1. HfSiO4 (space group I41/amd), Co on Hf's site, charge +1, spin 3, about C1 symmetry, nucleus: O with 1 Si at 1.72 Å and 1 Hf at 2.41 Å, 2.34 Å from the atom with the most spin: r2SCAN on HSE06 geometries (remark: a lower, rearranged state exists; the ground state is unsure) quadrupole coupling eQVzz/h of ¹⁷O -9.64 MHz, net spin on the atom (in its Voronoi cell) 0.716 electrons
2. baddeleyite-type hafnium dioxide, complex formed by Ca at the Hf position and Sn at the Hf position, charge -1, spin 1/2, about C1 symmetry, nucleus: O with 3 Hf at 2.05 to 2.13 Å, 4.93 Å from the atom with the most spin: DFT-HSE06 (remark: this charge is never the stable one; the sign means little, as η is near 1) quadrupole coupling eQVzz/h of ¹⁷O -0.71 MHz, field-gradient asymmetry η 0.98
3. ordered Hf0.5Zr0.5O2 (space group No. 7), complex formed by Al at the Hf position and W at the Hf position, polar orthorhombic phase, Hf and Zr in alternate (001) planes, charge -2, spin 3/2, about C1 symmetry, nucleus: O with 1 Zr at 2.11 Å, 1 W at 2.13 Å and 1 Hf at 2.14 Å, 2.13 Å from the atom with the most spin: r2SCAN on HSE06 geometries (remark: the sign means little, as η is near 1) quadrupole coupling eQVzz/h of ¹⁷O -1.96 MHz
4. sapphire (aluminium oxide), complex formed by Si at the Al position and Si at the Al position, charge -1, spin 1/2, about C3 symmetry, nucleus: O with 4 Al at 1.87 to 1.98 Å, 2.69 Å from the atom with the most spin, mean of 3 alike: r2SCAN on HSE06 geometries (remark: this charge is never the stable one) quadrupole coupling eQVzz/h of ¹⁷O 2.18 MHz, net spin on the atom (in its Voronoi cell) 0.064 electrons